Simulation summary

Si substituting for Ti at the coincidence interface of C54 TiSi2(001) with N-terminated wurtzite AlN(000-1), one antisite atom per 0.79 nm², matched at 4:9 surface cells, rotated by 0.1°, AlN strained by 2.5% and 1.9%, with a the shortest axis and c the longest; r2SCAN meta-GGA (remark: this method missed its lab check; an idealized interface, with no sites tried inside the AlN; the fracture surfaces are metastable; may depend strongly on the coverage; the conductor would break within itself first; includes a transfer of charge that parted faces wouldn't have); Rice–Wang change in the work of separation per antisite atom on the AlN fracture surface (negative if embrittling): -3.89 eV; ΔW_sep per area (antisite on the AlN fracture surface): -0.79 J/m²
amorphous Al2O3 with 7.2 OH per nm², surface O atom (bonded to H and 2 Al, and to Hf of the adsorbate; donating an H bond to O; 1.3 Å below the adsorbate-free surface's top heavy atom) beside intact adsorbed Hf(OtBu)4, coverage 0.45 per nm²; r2SCAN ΔSCF on r2SCAN+rVV10 geometries (remark: its lab check passed, but had no case like this; one small patch, and a learned potential made the glass; the surface is metastable, as it has a lower form; partly dissociated, with a bond stretched by over 18%; a bond of the surface opens); O 1s binding energy (referenced to the vacuum level of the adsorbate-free surface, calibrated to one measured line): 537.24 eV; ΔE_B(O 1s) relative to the substrate line: 1.21 eV; initial-state contribution to the O 1s core-level shift relative to the substrate peak: 0.89 eV; core-hole screening contribution to the O 1s BE shift relative to the substrate signal: 0.32 eV
hydroxylated monoclinic HfO2(-111), with 2.3 terminal OH and 2.3 bridging OH per nm², reaction O-H* + BCl3 → O-BCl2* + HCl (first ligand exchange), 1.31 nm² cell; r2SCAN+rVV10; outward dipole moment change Δμ per cell after the reaction step, relative to the surface before it, excluding any gas-phase product: -0.20 e Å
a shorted capacitor of wurtzite ZnO (0001) between Co(0001) electrodes, 8 cation planes thick, hcp Co strained to fit the film, abrupt single-domain model, at the interface that the polarization points away from; r2SCAN+rVV10 (remark: not checked against measurements; an electrode reconstructed); interface distance d from the film's terminal cations to the electrode's first atomic layer: 2.60 angstrom; out-of-plane buckling of the electrode's atomic layer adjacent to the film: 0.10 angstrom; areal charge density σ of the nearer electrode half from Bader analysis: 3.45 e/nm²; mean magnetic moment in the electrode's first plane: 1.86 μB; average net Bader charge of the outermost O in the film: -1.23 e; maximum height of the film's O atoms above its outermost cation plane: 0.72 angstrom
VN in P-6m2, Al migration by the vacancy mechanism, starting from Al on N's site and a vacancy of N, whose lowest pair has Al moved to V's site, rich limits set by the pure elements or spontaneous vacancies, ignoring other compounds; optB86b-vdW on r2SCAN geometries (remark: the same calculation in r2SCAN missed its lab check; a structure wasn't relaxed in its final electronic state; an upper bound; diffusion in real samples may be far faster); diffusion activation energy at the equilibrium vacancy concentration under V-rich conditions: 3.30 eV; diffusion activation energy at the equilibrium vacancy concentration under N-rich conditions: 6.04 eV
amorphous InGaZnO4 with 6.9 OH per nm², band of the O-H stretch of OH bonded to Ga and Si (one mode per cell) at the reacting site after the step O-SiH2(NHtBu)* + H2O → O-SiH2(OH)* + tBuNH2 (earlier: SiH2(NHtBu)2 binds at O-H and loses NHtBu as tBuNH2), 1.2 nm² cell; rev-vdW-DF2 (remark: such values missed their lab check in r2SCAN+rVV10; one small patch, and a learned potential made the glass; the product may have lower forms); ω_harm: 3561 cm⁻¹
the aqueous cleavage of the Si-Si bond of SiH3-SiH3 (a cluster model of silicon) by HF2⁻, 4 further explicit waters, etchant at 1 mol/L, associative path; r2SCAN-D4/SMD//B3LYP-D4 (remark: this method missed its lab check); relative Gibbs energy of the pre-reactive complex (25 °C, separated reactants as zero): 27.3 kJ/mol; ΔG of TS1 for Si-F bond formation at 25 °C with respect to the separate reactants: 68.8 kJ/mol; Gibbs energy change from the separated reactants to the first intermediate (adduct) at 25 °C: 57.8 kJ/mol; ΔG of the second intermediate vs. separated reactants (bond broken, new group bound to the center, 25 °C): 90.4 kJ/mol; Gibbs free energy of TS3 (2 H transfers) relative to the separated reactants at 25 °C: 93.4 kJ/mol; G_rel of the product complex (25 °C, reference: infinitely separated reactants): -61.2 kJ/mol
amorphous 1:3:6 indium-gallium-zinc oxide, Ga atom (bonded to 4 O; 3.68 Å from the defect) at an O vacancy with one H 2.4 Å away (charge -1; as H on metal; the missing O was bonded to 2 In, 1 Ga and 1 Zn; the metals nearest to the vacant site are In at 1.7 Å, Ga at 1.9 Å, Zn at 2.3 Å, In at 2.6 Å and Zn at 3.4 Å); LAK on r2SCAN geometries (remark: such values missed their lab check; a learned potential made the glass; it may ionize in a larger cell; metals trap two of the electrons, and in HSE06 such forms are almost never as stable as charge +1); ⁷¹Ga C_Q: -14.2 MHz
α-cristobalite SiO2(101) with 4.9 single silanols per nm², band of the antisymmetric C-H stretch of CH3 bonded to two Al (the lower in wavenumber of 2 such; one mode per cell) at the reacting site after the step O-SiMe3* + Al2Me6 → O-Al2Me5* + SiMe4 (earlier: SiMe3(NMe2) binds at O-H and loses NMe2 as HNMe2), 1.6 nm² cell; DFT (PBEsol) (remark: such values missed their lab check in r2SCAN+rVV10; the product may have lower forms); ω_harm: 3037 cm⁻¹
Sn substituting for W at the (211) twin boundary in C11b WSi2, one solute atom per 0.85 nm²; RPBE (remark: not checked against measurements); E_seg at the most stable segregation site, relative to a substitutional site in bulk WSi₂ (negative if bound): -2.31 eV
adsorbate-free AlN(101̄0), ordered monolayer of the carboxylic acid C12H22O2 (R-COOH → RCOO* + H*, R = undec-10-enyl, H* on a surface anion), Γ = 4.32 molecules nm⁻², 2/cell; rev-vdW-DF2 (remark: this kind of calculation missed its lab check; such changes were mostly too negative); change in work function after coating, taken as the vacuum-level step with band bending neglected: -0.72 eV
oxygen vacancy near the a-HfO₂/a-Al₂O₃ interface, site in the amorphous HfO₂ film, 5.5 Å off interface 1, CN = 3 (Hf); HSE06 hybrid DFT (remark: one site in one model; not converged with the cell's size; a lower structure may be missing; this method missed its lab check; includes rebonding); mass-weighted distortion ΔQ (+2/0): 28.6 amu^½ Å